Simulation summary

amorphous InGaZnO4 (cooled at 270 K/ps), O atom (neighbours Zn at 1.84 Å (which has 3 O), In at 2.09 Å (6 O), In at 2.11 Å (6 O); 3.0 Å from the defect) at an O vacancy (charge 0; the missing O was bonded to 1 In, 1 Ga and 2 Zn; nearest metals Ga at 1.7 Å, In at 1.8 Å, Zn at 2.5 Å, Zn at 2.6 Å and Ga at 3.4 Å), 1 eV broadening, energy scale calibrated to ZnO's measured peak / r²SCAN with a full core hole (remark: such values missed their lab check; a learned potential made the glass) / leading-edge position of the O K-edge XAS at σ_abs = 0.25 Mb: 531.48 eV / center of mass of the O K-edge XAS spectrum between 528 and 548 eV: 538.38 eV / E_peak (O K-edge XAS, peak 1 of 3): 533.3 eV / E_peak (O K-edge XAS, 2nd of 3 peaks): 536.6 eV / O K-edge XANES peak position (peak 3 of 3): 540.7 eV
SiCl4/β-Si3N4(0001) with 6.0 NH2 and 6.0 NH per nm², coverage 0.67 per nm², intact / RPBE-D3//r²SCAN+rVV10 (remark: not checked against measurements) / adsorption energy, defined as E(adsorbate/surface) − E(surface) − E(free adsorbate): -0.33 eV